Calculated properties

compound, symmetry, method, result
(HF)(NF3), P2_1, r²SCAN+D4, net magnetic moment 0.00 μB per atom
Zn8BN, P3m1, r²SCAN, formation energy -0.24 eV per atom